Calculated properties

Ru segregant at the Σ11 (113)[1-10] STGB in fcc Rh, 0.84 nm² per solute atom by r2SCAN (remark: only its sign was checked against measurements) => Rice-Wang change in the work of separation per solute atom (negative if embrittling) (solute at its most stable site on either fracture surface) 0.00 eV, change in the work of separation per area (solute at its most stable site on either fracture surface) 0.00 J/m²
titanium impurity at the CSL Σ9 (221)[1-10] symmetric tilt boundary in fcc copper, 0.77 nm² per solute atom by RPBE (remark: only its sign in r2SCAN was checked against measurements) => Rice-Wang change in the work of separation per solute atom (negative if embrittling) (solute at its most stable site on either fracture surface) -0.08 eV
boron at the Σ5 (210)[001] symmetric tilt grain boundary in bcc tungsten, 0.90 nm² per solute atom by r2SCAN (remark: only its sign was checked against measurements) => Rice-Wang change in the work of separation per solute atom (negative if embrittling) (solute at its most stable site on either fracture surface) 0.21 eV, change in the work of separation per area (solute at its most stable site on either fracture surface) 0.04 J/m²
W at the Σ7 (0001) twist grain boundary in hcp Ru, 1.33 nm² per solute atom by PBEsol (remark: only its sign in r2SCAN was checked against measurements) => Rice-Wang change in the work of separation per solute atom (negative if embrittling) (solute left where the cleavage finds it) 0.17 eV
Ta segregated at the Σ9 (221)[1-10] symmetric tilt grain boundary in bcc Mo, 0.89 nm² per solute atom by r2SCAN (remark: only its sign was checked against measurements) => Rice-Wang change in the work of separation per solute atom (negative if embrittling) (solute left where the cleavage finds it) 0.40 eV, change in the work of separation per area (solute left where the cleavage finds it) 0.07 J/m²
IrAl (CsCl prototype), Σ3 (112)[1-10] symmetric tilt grain boundary, Cu on Ir site, 0.88 nm² per solute atom by RPBE (remark: not checked against measurements) => Rice-Wang change in the work of separation per solute atom (negative if embrittling) (solute at its most stable site on either fracture surface) -0.42 eV
(011) twin boundary of MnP-structure NiSi doped with N on an interstitial site, 0.66 nm² per solute atom by PBEsol (remark: not checked against measurements) => Rice-Wang change in the work of separation per solute atom (negative if embrittling) (solute left where the cleavage finds it) -1.66 eV
interstitial N at the Σ5 (210)[001] symmetric tilt grain boundary in CsCl-type NiAl, one solute atom per 0.73 nm² by r2SCAN (remark: not checked against measurements; the host has moments that may be an artifact) => Rice-Wang change in the work of separation per solute atom (negative if embrittling) (solute at its most stable site on either fracture surface) -0.58 eV, change in the work of separation per area (solute at its most stable site on either fracture surface) -0.13 J/m², free-surface segregation energy from an interstitial site in bulk NiAl (negative if bound) (solute at its most stable site on either fracture surface) -2.34 eV